DFT results

According to rev-vdW-DF2//r²SCAN+rVV10, the reaction H(surface) + 1/2 F2(g) → F(surface) + 1/2 H2(g) on Ge(111), with one H on each top Ge atom, after replacing 7.2 H per nm² by F (1.25 nm² cell) (remark: r2SCAN+rVV10 missed its lab check on metals) has a mean ΔE_rxn from zero up to this coverage of -2.99 eV.

At the HSE06//r²SCAN+rVV10 level, the reaction HCl(g) → Cl(surface) + 1/2 H2(g) on bare 2×2-reconstructed Si(111) containing adatoms and rest atoms, following chlorine adsorption to 11.7 × 10¹⁴ cm⁻² (surface unit cell of 1.53 nm²) (remark: r2SCAN+rVV10 missed its lab check on metals; a rebuilt layer, which a real surface needn't reach) shows a mean ΔE_rxn from zero up to this coverage of -1.20 eV.